Calculated properties

an intermediate of the gas-phase ligand exchange BBr3 + AlCl3 → BBr2Cl + AlBrCl2, singlet, with both the old and the new bonds; ωB97X-D3(BJ); ΔS with respect to the free reactants at 298 K and 1 bar: -156.9 J/(mol K); sum of Hirshfeld charges on the atoms of the first reactant: -0.04 e
fourth transition state in the aqueous cleavage of the Si-N bond of Si(NH2)3-N(SiH3)2 (a cluster model of silicon nitride) by two HF, 3 further explicit waters, etchant at 1 mol/L, its parts already together, associative path; at this point: 2 H transfers; ωB97M-V/SMD//B3LYP-D4; WBI of the Si–N bond to the leaving group: 0.41; net atomic charge of the silicon centre from intrinsic atomic orbitals: 1.79 e; IAO partial charge of the leaving nitrogen atom: -1.10 e
amorphous indium zinc oxide with an atomic In:Zn ratio of 1:3, O atom (bonded to 3 In and 1 Zn; to 3 In and 2 Zn without the defect; 2.62 Å from the defect) at an O vacancy (charge +2; the missing O was bonded to 3 In and 1 Zn; nearest metals In at 2.0 Å, In at 2.2 Å, In at 2.6 Å, Zn at 2.8 Å and Zn at 2.9 Å); LAK on r²SCAN geometries (remark: such values missed their lab check; a learned potential made the glass; includes a lasting rearrangement of the glass); nuclear quadrupole coupling constant C_Q of ¹⁷O: 5.19 MHz
C2H4* dissociation to CH2CH* + H* on C/Ir(111) with 3.9 C atoms/nm², 1.03 nm² surface supercell; harmonic transition-state theory on optB88-vdW//rev-vdW-DF2 (remark: the same calculation in rev-vdW-DF2 missed its lab check on clean surfaces' barriers; the layer rearranges into a lower form than its reference; the search may have missed a lower arrangement of the layer); log10 of the reverse reaction rate per site in s⁻¹ at unit coverages and 300 °C: 9.4